Calculated properties

r²SCAN gives Fe2CuAl [F-43m, #216] a dip position in the reflection spectrum of 660 nm and a reflectivity at the bottom of the spectral dip of 47 %. r²SCAN predicts that CrNi2Pt [I-4m2, #119] has a dip position in the reflection spectrum of 630 nm and a reflectivity at the bottom of the spectral dip of 62 %. r²SCAN+rVV10 gives Ba4La3YTe8 [R-3m] a dip position in the reflection spectrum of 630 nm and a reflectivity at the bottom of the spectral dip of 9 %. r²SCAN predicts that Zr4CuAg [P4/mmm, #123] has a dip position in the reflection spectrum of 560 nm and a reflectivity at the bottom of the spectral dip of 56 %. r²SCAN predicts that CaY2Cu3 [P4/mmm, #123] has a dip position in the reflection spectrum of 440 nm and a reflectivity at the bottom of the spectral dip of 31 %. r²SCAN predicts that Zr3NiPdAuAl3 [P-6] has a dip position in the reflection spectrum of 400 nm and a reflectivity at the bottom of the spectral dip of 46 %. r²SCAN gives NiAs-type CoSb [P63/mmc] a dip position in the reflection spectrum of 410 nm and a reflectivity at the bottom of the spectral dip of 39 %. r²SCAN gives ScTiIrZn [F-43m, #216] a dip position in the reflection spectrum of 470 nm and a reflectivity at the bottom of the spectral dip of 31 %. r²SCAN predicts that La4Pd2In5 [P2/m] has a dip position in the reflection spectrum of 390 nm and a reflectivity at the bottom of the spectral dip of 44 %. r²SCAN+rVV10 gives AgCu2SnTe4 [I-42m, #121] a dip position in the reflection spectrum of 580 nm and a reflectivity at the bottom of the spectral dip of 23 %. r²SCAN predicts that D022-MgAl3 [I4/mmm, #139] has a dip position in the reflection spectrum of 700 nm and a reflectivity at the bottom of the spectral dip of 74 %. r²SCAN predicts that SrCa4Al5Sn [P-6m2, #187] has a dip position in the reflection spectrum of 670 nm and a reflectivity at the bottom of the spectral dip of 51 %. r²SCAN predicts that LaSc2Ir2 [I4/mmm] has a dip position in the reflection spectrum of 590 nm and a reflectivity at the bottom of the spectral dip of 42 %. r²SCAN predicts that Ba2CuAu3Al4 [P-4m2, #115] has a dip position in the reflection spectrum of 560 nm and a reflectivity at the bottom of the spectral dip of 63 %. r²SCAN gives MnCo2PtN [P4/mmm, #123] a dip position in the reflection spectrum of 450 nm and a reflectivity at the bottom of the spectral dip of 48 %. r²SCAN predicts that PdGaAl [F-43m, #216] has a dip position in the reflection spectrum of 430 nm and a reflectivity at the bottom of the spectral dip of 29 %. r²SCAN predicts that HfTi3C2Sb2 [P3m1, #156] has a dip position in the reflection spectrum of 460 nm and a reflectivity at the bottom of the spectral dip of 40 %. r²SCAN predicts that ZrMoP [P-62m, #189] has a dip position in the reflection spectrum of 460 nm and a reflectivity at the bottom of the spectral dip of 51 %. r²SCAN predicts that BaRhGa [P2_13, #198] has a dip position in the reflection spectrum of 400 nm and a reflectivity at the bottom of the spectral dip of 39 %. r²SCAN gives Sc6GeS4 [Cmcm, #63] a dip position in the reflection spectrum of 530 nm and a reflectivity at the bottom of the spectral dip of 34 %. r²SCAN gives Sr2PdSi3 [Fmmm, #69] a dip position in the reflection spectrum of 550 nm and a reflectivity at the bottom of the spectral dip of 34 %. r²SCAN gives Ba3Ru4Ga4 [I-43m, #217] a dip position in the reflection spectrum of 520 nm and a reflectivity at the bottom of the spectral dip of 36 %. r²SCAN+rVV10 predicts that La4GeAs2Te [P2/m] has a dip position in the reflection spectrum of 580 nm and a reflectivity at the bottom of the spectral dip of 31 %. r²SCAN predicts that ScTiRhIr [F-43m] has a dip position in the reflection spectrum of 490 nm and a reflectivity at the bottom of the spectral dip of 39 %. r²SCAN+rVV10 gives InSn3Te4 [P4/mmm, #123] a dip position in the reflection spectrum of 500 nm and a reflectivity at the bottom of the spectral dip of 65 %. r²SCAN gives Sr2Cu3Si5 [Ibam] a dip position in the reflection spectrum of 720 nm and a reflectivity at the bottom of the spectral dip of 45 %. r²SCAN predicts that Y4Mg3Cd [P4/mmm, #123] has a dip position in the reflection spectrum of 490 nm and a reflectivity at the bottom of the spectral dip of 50 %. r²SCAN predicts that Ca2YAl9 [R-3m] has a dip position in the reflection spectrum of 510 nm and a reflectivity at the bottom of the spectral dip of 64 %. r²SCAN predicts that CaPdGaGe2 [I-4m2, #119] has a dip position in the reflection spectrum of 690 nm and a reflectivity at the bottom of the spectral dip of 49 %. r²SCAN predicts that Zr4Ru5In [P4/mmm, #123] has a dip position in the reflection spectrum of 600 nm and a reflectivity at the bottom of the spectral dip of 49 %. r²SCAN gives Ag3GeS4 [I-42m, #121] a dip position in the reflection spectrum of 720 nm and a reflectivity at the bottom of the spectral dip of 7 %. r²SCAN predicts that Zr6Bi2Sb [P-62m, #189] has a dip position in the reflection spectrum of 450 nm and a reflectivity at the bottom of the spectral dip of 37 %.